* atomic boron adsorbed on rhodium (111): rev-vdW-DF2 (remark: this method missed its lab check) formation energy referenced to gas-phase BH3 and H2 -1.29 eV
* CH2CHCH adsorbed on the Al/Rh-terminated RhAl(110) surface: optB88-vdW//rev-vdW-DF2 (remark: the same calculation in rev-vdW-DF2 missed its lab check) formation energy referenced to gas-phase CH4 and H2 3.27 eV
* Cl on O's site in amorphous InGaZnO4 of low density (5.53 g/cm³), at an O site originally bonded to Ga at 1.87 Å, In at 2.11 Å, In at 2.24 Å, In at 2.42 Å, Fermi level at the conduction band minimum, against ½Cl2 and ½O2: HSE06 (remark: a learned potential made the glass; not checked against measurements; one site in one model; includes a lasting rearrangement of the glass) E_f (q = +1) 2.55 eV
* F interstitial in amorphous In-Ga-Zn-O (In:Ga:Zn = 2:2:1), fluoride site at q = -1, bond lengths F–Zn 2.01 Å, F–In 2.24 and 2.27 Å, Fermi level at the CBM, relative to ½F2: HISS (remark: a learned potential made the glass; not checked against measurements; one site in one model) E_f (q = -1) -4.56 eV
* F on O's site in amorphous In-Zn oxide (In:Zn = 1:5), at an O site originally bonded to Zn at 1.95 Å, Zn at 1.96 Å, Zn at 1.96 Å, Zn at 2.01 Å, Fermi level at the conduction band minimum, against ½F2 and ½O2: DD-PBE0 (remark: a learned potential made the glass; not checked against measurements; one site in one model) E_f (q = +1) -0.53 eV
* an interstitial O2 molecule in amorphous In-Ga-Zn oxide (In:Ga:Zn = 1:4:1), at a site beside a void where it rests at charge 0 as a triplet O2 molecule, with O bonded to no metal, and O bonded to no metal, Fermi level at the conduction band minimum, against O2 gas: HISS (remark: a learned potential made the glass; not checked against measurements, and a related check on crystals missed; without dispersion; one site in one model) E_f (q = 0) 1.14 eV, E_f (q = -1) -0.27 eV, E_f (q = -2) -1.12 eV
* cyclo[C(CH2CH3)(Si)CHCHCHCH] adsorbed on Ni/Si-terminated NiSi(010) (axes b < a < c): r²SCAN+rVV10//rev-vdW-DF2 (remark: the same calculation in rev-vdW-DF2 missed its lab check) formation energy relative to CH4(g), SiH4(g) and H2(g) 5.77 eV
* CCO adsorbed on Mo(110) precovered with 10.7 O per nm², 1.12 nm² cell: rev-vdW-DF2 (remark: this method missed its lab check on clean surfaces; the layer has a lower arrangement that the search missed) formation energy relative to CH4(g), H2O(g) and H2(g) 2.19 eV, change in adsorption energy relative to the clean surface (positive = weaker binding) 0.25 eV
* CH3N(CH)CH adsorbed on Ir(111): RPBE//rev-vdW-DF2 (remark: the same calculation in rev-vdW-DF2 missed its lab check) formation energy relative to CH4(g), NH3(g) and H2(g) 3.78 eV
* Ru(cyclo[CCHCHCHCH]) adspecies on the (0001) surface of ruthenium: r²SCAN+rVV10//rev-vdW-DF2 (remark: the same calculation in rev-vdW-DF2 missed its lab check) formation energy referenced to solid Ru and gas-phase CH4 and H2 5.91 eV
* amorphous indium zinc oxide (5:1 In:Zn) with one O replaced by Cl, O site, original bond lengths 1.93 Å (Zn), 2.10 Å (In), 2.14 Å (In), Fermi energy at the CBM, relative to ½Cl2 and ½O2: r²SCAN (remark: a learned potential made the glass; not checked against measurements; one site in one model; in a larger cell the conduction band may take its electrons; includes a lasting rearrangement of the glass) E_f (q = -1) 3.56 eV
* oxygen vacancy near the a-HfO2/a-InGaZn4O7 interface, interface 1, depth 0.6 Å into a-InGaZn4O7, CN(Ga) = 1, CN(Hf) = 1, CN(Zn) = 1, Fermi energy at the a-InGaZn4O7 VBM, molecular O2 as reference: HSE06 (remark: one site in one model; a nearby site is lower; a lower state of another sort isn't counted; includes a wider rearrangement of the stack; not converged with the cell's size; a lower structure may be missing; not checked against measurements) E_f (q = +2) -1.34 eV